Task: estimate the RPBE on rescaled r2SCAN geometries result for a free-standing (01-12) nanofilm (thickness 0.85 nm) of Pt2Al3 (P-3m1, trigonal) (thickness of 12 atomic planes) (remark: not checked against measurements).
Answer: per-atom excess energy E_exc vs. bulk (0 K) 0.322 eV per atom and excess energy normalized by the nominal surface area at 0 K 1.34 J/m2

Q: What does RPBE on rescaled r2SCAN geometries give for a free-standing 2.03 nm diameter [100] nanowire of TiSi2 (Fddd) (with a the shortest axis and c the longest, 111 atoms per repeat, as Ti37Si74) (remark: not checked against measurements)?
A: The per-atom excess energy E_exc vs. bulk (0 K) is 0.303 eV per atom and the excess energy normalized by the nominal surface area at 0 K is 1.73 J/m2.

Q: What does RPBE on rescaled r2SCAN geometries give for a free-standing (100) nanofilm (thickness 0.56 nm) of palladium monosilicide (Pnma, orthorhombic) (8 atomic planes, both surfaces ending in Si 0.97 Å above the adjacent Pd plane as cut) (remark: not checked against measurements)?
A: The per-atom excess energy E_exc vs. bulk (0 K) is 0.428 eV per atom and the excess energy normalized by the nominal surface area at 0 K is 1.27 J/m2.

Task: estimate the r2SCAN meta-GGA result for a freestanding [110]-oriented nanowire, 2.29 nm in diameter, of silver (Fm-3m, cubic) (69 atoms/cell) (remark: not checked against measurements).
Answer: per-atom excess energy E_exc vs. bulk (0 K) 0.190 eV per atom and excess energy normalized by the nominal surface area at 0 K 1.01 J/m2

Q: What does PBEsol on rescaled r2SCAN geometries give for a freestanding [110]-oriented nanowire, 0.76 nm in diameter, of platinum dialuminide (Fm-3m, cubic) (wire stoichiometry Al7Pt4, 11 atoms in the 1D unit cell) (remark: not checked against measurements; run without spin, though it may be magnetic)?
A: The E − E_bulk per atom (0 K, μ of excess atoms set to that of metallic Pt) is 0.818 eV per atom and the 0 K surface excess energy per nominal area with a metallic Pt reservoir for off-stoichiometric atoms is 1.45 J/m2.

Q: What does PBEsol on rescaled r2SCAN geometries give for a freestanding [100]-oriented nanowire, 0.47 nm in diameter, of zirconium trialuminide (I4/mmm, tetragonal) (D0₂₃ structure, 4 atoms per repeat unit, composition Al3Zr) (remark: not checked against measurements)?
A: The per-atom excess energy E_exc vs. bulk (0 K) is 1.933 eV per atom and the excess energy normalized by the nominal surface area at 0 K is 2.12 J/m2.

Q: What does RPBE on rescaled r2SCAN geometries give for a free-standing (111) nanofilm (thickness 0.39 nm) of hafnium nitride (Fm-3m, cubic) (3-atomic-layer slab with two Hf-terminated surfaces) (remark: not checked against measurements)?
A: The E − E_bulk per atom (0 K, μ of excess atoms set to that of metallic Hf) is 0.661 eV per atom and the 0 K surface excess energy per nominal area with a metallic Hf reservoir for off-stoichiometric atoms is 1.77 J/m2.

Task: estimate the RPBE on rescaled PBEsol geometries result for a freestanding [100]-oriented nanowire, 1 nm in diameter, of nickel (Fm-3m, cubic) (26 atoms/cell) (remark: not checked against measurements).
Answer: per-atom excess energy E_exc vs. bulk (0 K) 0.580 eV per atom and excess energy normalized by the nominal surface area at 0 K 2.12 J/m2

Task: estimate the RPBE on rescaled r2SCAN geometries result for a free-standing 0.47 nm diameter [100] nanowire of Os2Al3 (I4/mmm) (4 atoms per repeat, as Al2Os2) (remark: not checked against measurements; the relaxation wasn't fully converged).
Answer: E − E_bulk per atom (0 K, μ of excess atoms set to that of metallic Os) 1.937 eV per atom and 0 K surface excess energy per nominal area with a metallic Os reservoir for off-stoichiometric atoms 2.62 J/m2

Q: What does RPBE on rescaled r2SCAN geometries give for a freestanding [100]-oriented nanowire, 1.01 nm in diameter, of titanium aluminide (P4/mmm, tetragonal) (Miller indices of the 4-atom cell, 20 atoms per periodic unit, composition Al10Ti10) (remark: not checked against measurements)?
A: The per-atom excess energy E_exc vs. bulk (0 K) is 0.793 eV per atom and the excess energy normalized by the nominal surface area at 0 K is 1.96 J/m2.

Task: estimate the RPBE on rescaled r2SCAN geometries result for a freestanding [110]-oriented nanowire, 2 nm in diameter, of tungsten disilicide (I4/mmm, tetragonal) (wire stoichiometry W36Si70, 106 atoms in the 1D unit cell) (remark: not checked against measurements).
Answer: E − E_bulk per atom (0 K, μ of excess atoms set to that of metallic W) 0.393 eV per atom and 0 K surface excess energy per nominal area with a metallic W reservoir for off-stoichiometric atoms 2.29 J/m2

Task: estimate the RPBE on rescaled r2SCAN geometries result for a freestanding [100]-oriented nanowire, 0.87 nm in diameter, of Ru2Si (Pnma, orthorhombic) (wire stoichiometry Ru16Si8, 24 atoms in the 1D unit cell) (remark: not checked against measurements; partly reconstructed from the ideal cut).
Answer: per-atom excess energy E_exc vs. bulk (0 K) 0.845 eV per atom and excess energy normalized by the nominal surface area at 0 K 2.21 J/m2

Q: What does PBEsol on rescaled r2SCAN geometries give for a free-standing (010) nanofilm (thickness 1.45 nm) of titanium monosilicide (Pnma, orthorhombic) (thickness of 8 atomic planes) (remark: not checked against measurements)?
A: The per-atom excess energy E_exc vs. bulk (0 K) is 0.274 eV per atom and the excess energy normalized by the nominal surface area at 0 K is 2.19 J/m2.

Q: What does PBEsol on rescaled r2SCAN geometries give for a freestanding [110]-oriented nanowire, 1.18 nm in diameter, of osmium monosilicide (Pm-3m, cubic) (wire stoichiometry Os18Si18, 36 atoms in the 1D unit cell) (remark: not checked against measurements)?
A: The per-atom excess energy E_exc vs. bulk (0 K) is 0.737 eV per atom and the excess energy normalized by the nominal surface area at 0 K is 2.75 J/m2.

Task: estimate the RPBE on rescaled r2SCAN geometries result for a free-standing (110) nanofilm (thickness 2.39 nm) of ScAl (Pm-3m, cubic) (thickness of 10 atomic planes) (remark: not checked against measurements).
Answer: per-atom excess energy E_exc vs. bulk (0 K) 0.119 eV per atom and excess energy normalized by the nominal surface area at 0 K 1.16 J/m2

Q: What does PBEsol on rescaled r2SCAN geometries give for a freestanding [110]-oriented nanowire, 1.33 nm in diameter, of titanium trialuminide (I4/mmm, tetragonal) (D022, Al36Ti12 per repeat unit, i.e. 48 atoms) (remark: not checked against measurements)?
A: The per-atom excess energy E_exc vs. bulk (0 K) is 0.556 eV per atom and the excess energy normalized by the nominal surface area at 0 K is 1.90 J/m2.

Task: estimate the PBEsol on rescaled r2SCAN geometries result for a free-standing 1.84 nm thick (10-10) film of Cu2Al3 (P-3m1) (16 atomic layers, both faces Al-terminated) (remark: not checked against measurements).
Answer: E − E_bulk per atom (0 K, μ of excess atoms set to that of metallic Al) 0.138 eV per atom and 0 K surface excess energy per nominal area with a metallic Al reservoir for off-stoichiometric atoms 1.40 J/m2

Q: What does r2SCAN meta-GGA give for a freestanding [110]-oriented nanowire, 0.64 nm in diameter, of Mo3Al (Pm-3n, cubic) (wire stoichiometry Al4Mo11, 15 atoms in the 1D unit cell) (remark: not checked against measurements)?
A: The E − E_bulk per atom (0 K, μ of excess atoms set to that of metallic Al) is 1.728 eV per atom and the 0 K surface excess energy per nominal area with a metallic Al reservoir for off-stoichiometric atoms is 2.94 J/m2.

Q: What does RPBE on rescaled r2SCAN geometries give for a freestanding [0001]-oriented nanowire, 0.84 nm in diameter, of Ni2Al3 (P-3m1, trigonal) (wire stoichiometry Al12Ni8, 20 atoms in the 1D unit cell) (remark: not checked against measurements)?
A: The per-atom excess energy E_exc vs. bulk (0 K) is 0.711 eV per atom and the excess energy normalized by the nominal surface area at 0 K is 1.72 J/m2.

Task: estimate the PBEsol on rescaled r2SCAN geometries result for a free-standing (11-20) nanofilm (thickness 0.85 nm) of Al3Ir (P63/mmc, hexagonal) (thickness of 4 atomic planes) (remark: not checked against measurements).
Answer: per-atom excess energy E_exc vs. bulk (0 K) 0.322 eV per atom and excess energy normalized by the nominal surface area at 0 K 1.44 J/m2

Task: estimate the r2SCAN meta-GGA result for a free-standing (111) nanofilm (thickness 1.73 nm) of purple plague (Fm-3m, cubic) (15 atomic planes, both surfaces ending in Al 0.87 Å above the adjacent Au plane as cut) (remark: not checked against measurements).
Answer: per-atom excess energy E_exc vs. bulk (0 K) 0.158 eV per atom and excess energy normalized by the nominal surface area at 0 K 1.21 J/m2

Q: What does r2SCAN on rescaled PBEsol geometries give for a free-standing (110) nanofilm (thickness 1.1 nm) of cobalt (Fm-3m, cubic) (thickness of 9 atomic planes) (remark: not checked against measurements)?
A: The per-atom excess energy E_exc vs. bulk (0 K) is 0.329 eV per atom and the excess energy normalized by the nominal surface area at 0 K is 2.72 J/m2.

Q: What does RPBE on rescaled r2SCAN geometries give for a freestanding [110]-oriented nanowire, 0.64 nm in diameter, of trimolybdenum silicide (Pm-3n, cubic) (wire stoichiometry Mo11Si4, 15 atoms in the 1D unit cell) (remark: not checked against measurements)?
A: The formation energy per atom relative to the bulk compound at 0 K (chemical potential of excess atoms taken from silicon in the diamond structure) is 1.501 eV per atom and the E_excess/A_nominal at 0 K (surplus atoms vs. diamond Si) is 2.58 J/m2.

Q: What does RPBE on rescaled r2SCAN geometries give for a free-standing (100) nanofilm (thickness 1.95 nm) of OsAl (Pm-3m, cubic) (13-atomic-layer slab with two Al-terminated surfaces) (remark: not checked against measurements)?
A: The E − E_bulk per atom (0 K, μ of excess atoms set to that of metallic Al) is 0.073 eV per atom and the 0 K surface excess energy per nominal area with a metallic Al reservoir for off-stoichiometric atoms is 0.83 J/m2.

Task: estimate the RPBE on rescaled r2SCAN geometries result for a free-standing 0.47 nm thick (01-11) film of Ta2N (P-3m1) (6 atomic layers, both faces Ta-terminated and cut 0.18 Å above the next N layer) (remark: not checked against measurements).
Answer: per-atom excess energy E_exc vs. bulk (0 K) 0.608 eV per atom and excess energy normalized by the nominal surface area at 0 K 1.68 J/m2

Task: estimate the PBEsol on rescaled r2SCAN geometries result for a free-standing (100) nanofilm (thickness 0.88 nm) of tantalum nitride (Fm-3m, cubic) (thickness of 4 atomic planes) (remark: not checked against measurements).
Answer: per-atom excess energy E_exc vs. bulk (0 K) 0.175 eV per atom and excess energy normalized by the nominal surface area at 0 K 1.17 J/m2

Q: What does r2SCAN meta-GGA give for a free-standing (0001) nanofilm (thickness 1.76 nm) of niobium disilicide (P6222, hexagonal) (thickness of 8 atomic planes) (remark: not checked against measurements)?
A: The per-atom excess energy E_exc vs. bulk (0 K) is 0.247 eV per atom and the excess energy normalized by the nominal surface area at 0 K is 2.38 J/m2.

Task: estimate the r2SCAN meta-GGA result for a free-standing (010) nanofilm (thickness 0.64 nm) of Cu3Al (Pmmn, orthorhombic) (with a the shorter of a and b, 5 atomic layers, both terminations Al/Cu) (remark: not checked against measurements).
Answer: E − E_bulk per atom (0 K, μ of excess atoms set to that of metallic Al) 0.356 eV per atom and 0 K surface excess energy per nominal area with a metallic Al reservoir for off-stoichiometric atoms 1.52 J/m2

Task: estimate the r2SCAN meta-GGA result for a freestanding [100]-oriented nanowire, 1.49 nm in diameter, of Al3Hf (I4/mmm, tetragonal) (D022, Al30Hf10 per repeat unit, i.e. 40 atoms) (remark: not checked against measurements; partly reconstructed from the ideal cut; magnetic here, unlike the bulk, perhaps spuriously).
Answer: per-atom excess energy E_exc vs. bulk (0 K) 0.592 eV per atom and excess energy normalized by the nominal surface area at 0 K 2.07 J/m2

Q: What does PBEsol on rescaled r2SCAN geometries give for a free-standing (110) nanofilm (thickness 1.44 nm) of ruthenium monosilicide (Pm-3m, cubic) (thickness of 7 atomic planes) (remark: not checked against measurements)?
A: The per-atom excess energy E_exc vs. bulk (0 K) is 0.204 eV per atom and the excess energy normalized by the nominal surface area at 0 K is 1.91 J/m2.

Q: What does RPBE on rescaled r2SCAN geometries give for a freestanding [110]-oriented nanowire, 0.84 nm in diameter, of ditantalum silicide (I4/mcm, tetragonal) (wire stoichiometry Ta20Si10, 30 atoms in the 1D unit cell) (remark: not checked against measurements; partly reconstructed from the ideal cut)?
A: The per-atom excess energy E_exc vs. bulk (0 K) is 1.226 eV per atom and the excess energy normalized by the nominal surface area at 0 K is 2.52 J/m2.

Task: estimate the PBEsol on rescaled r2SCAN geometries result for a free-standing 2.04 nm diameter [100] nanowire of Ta (Im-3m) (60 atoms per repeat) (remark: not checked against measurements).
Answer: per-atom excess energy E_exc vs. bulk (0 K) 0.607 eV per atom and excess energy normalized by the nominal surface area at 0 K 2.79 J/m2